Simulation summary

crystal & space group & case & method & remark & result \\
\hline
bare Pd(111) & - & surface Pd atom (bonded to H and 9 Pd; level with the adsorbate-free surface's top heavy atom; one of 6 alike) beside reacted SiH4 (split into SiH (on Pd) and 3 × H (on Pd)), coverage 0.95 per nm² & r²SCAN ΔSCF on r²SCAN+rVV10 geometries & its lab check passed, but had no case like this; other products may be lower & core-level Pd 3d5/2 binding energy (from the Fermi level, calibrated to one measured line) 335.13 eV; core-level Pd 3d5/2 binding-energy shift (relative to the substrate's own line) 0.04 eV; initial-state part of the Pd 3d5/2 shift (relative to the substrate's own line) -0.25 eV; final-state (screening) part of the Pd 3d5/2 shift (relative to the substrate's own line) 0.29 eV \\
orthorhombic silicon carbodiimide nitride & Aea2 & niobium substituting for silicon (Nb_{Si}) & DD-RSH-CAM & - & distance from the Nb atom to its nearest neighbour, N (charge +1) 1.89 Å; displacement of the Nb atom from the lattice site (charge +1) 0.12 Å; distance from the Nb atom to its nearest neighbour, N (charge 0) 1.96 Å; displacement of the Nb atom from the lattice site (charge 0) 0.23 Å; distance from the Nb atom to its nearest neighbour, N (charge -1) 2.04 Å; displacement of the Nb atom from the lattice site (charge -1) 0.37 Å \\